Calculated properties

At the r2SCAN+U and HSE06 level, monoclinic Mn₂O₈Sn₃ [C2/m, monoclinic] shows an ωLO,max of 678 cm-1.

According to r2SCAN and r2SCAN+rVV10, monoclinic C₄H₈BNaO₄ [C2/c, monoclinic] has an ωLO,max of 3077 cm-1.

At the r2SCAN+U and HSE06 level, rhombohedral CaF₆W [R3̄, rhombohedral] shows an ωLO,max of 632 cm-1.

At the r2SCAN and HSE06 level, orthorhombic AsCu₃O₆ [Cmc2₁, orthorhombic] shows an ωLO,max of 904 cm-1.

At the r2SCAN+U and HSE06 level, AlCrMoO6 [P42nm] shows an ωLO,max of 835 cm-1.

According to r2SCAN and r2SCAN+rVV10, orthorhombic ammonium aluminum carbonate hydroxide [Pnma, orthorhombic] has an ωLO,max of 3593 cm-1.

According to r2SCAN+U and HSE06, rhombohedral CuFeLa₂O₆ [R3̄, rhombohedral] has an ωLO,max of 637 cm-1.

According to r²SCAN, Ba2Zn(BO3)2 [R-3m] has an ωLO,max of 1323 cm-1.

At the r²SCAN level, tetragonal GeNbO₆Sc [P4₂nm, tetragonal] shows an ωLO,max of 804 cm-1.

According to r²SCAN, tetragonal O₅Se₂Ti₂Y₂ [I4/mmm, tetragonal] has an ωLO,max of 1015 cm-1.

At the r2SCAN and HSE06 level, monoclinic AgO₈PtS₂ [C2/m, monoclinic] shows an ωLO,max of 1294 cm-1.

According to r2SCAN+U and HSE06, rhombohedral CrMoO₆V₂ [R3, rhombohedral] has an ωLO,max of 701 cm-1.

At the r2SCAN+U and HSE06 level, Mn3TeO6 [R-3] shows an ωLO,max of 725 cm-1.

According to r2SCAN+U and HSE06, triclinic GeO₅PV [P1̄, triclinic] has an ωLO,max of 1189 cm-1.

At the r²SCAN level, samarium aluminate perovskite shows an ωLO,max of 754 cm-1.

At the r²SCAN level, CaC2-III [C2/m] shows an ωLO,max of 417 cm-1.

At the r2SCAN and r2SCAN+rVV10 level, SnS2O6F2 [P21/c] shows an ωLO,max of 1357 cm-1.

According to r²SCAN, La2BiCuS5 [Pnma] has an ωLO,max of 318 cm-1.

At the r2SCAN and HSE06 level, tetragonal Hg1201 [P4/mmm, tetragonal] shows an ωLO,max of 668 cm-1.

According to r²SCAN, KCuZrS3 [Cmcm] has an ωLO,max of 336 cm-1.

At the r2SCAN+U and HSE06 level, trigonal CrCu₂GaO₄ [P3̄m1, trigonal] shows an ωLO,max of 771 cm-1.

At the r²SCAN level, tetragonal Hf₂La₂O₅Se₂ [I4/mmm, tetragonal] shows an ωLO,max of 961 cm-1.

At the r²SCAN level, orthorhombic AuBaFSe [Cmme, orthorhombic] shows an ωLO,max of 318 cm-1.

According to PBEsol+U, rhombohedral F₆RhZn [R3̄, rhombohedral] has an ωLO,max of 647 cm-1.

According to r²SCAN, monoclinic BiF₅Zn [C2/c, monoclinic] (remark: has imaginary modes) has an ωLO,max of 562 cm-1.

According to r²SCAN, C5A3 (pentacalcium trialuminate) has an ωLO,max of 945 cm-1.

At the r2SCAN and r2SCAN+rVV10 level, 3R-molybdenum ditelluride shows an ωLO,max of 293 cm-1.

At the r2SCAN and r2SCAN+rVV10 level, rhombohedral NdS₂Tl [R3̄m, rhombohedral] shows an ωLO,max of 279 cm-1.

At the r²SCAN level, orthorhombic ordered Sr₀.₅Ca₁.₅Ge [Pmc2₁, orthorhombic] shows an ωLO,max of 225 cm-1.

At the r2SCAN and r2SCAN+rVV10 level, trigonal Bi₂Mg₂Sr [P3̄m1, trigonal] shows an ωLO,max of 247 cm-1.

At the r2SCAN and r2SCAN+rVV10 level, vacancy-ordered double perovskite Cs2PtBr6 [Fm-3m] shows an ωLO,max of 233 cm-1.

According to r2SCAN and r2SCAN+rVV10, hexagonal molybdenum disulfide [P6̄m2, hexagonal] has an ωLO,max of 473 cm-1.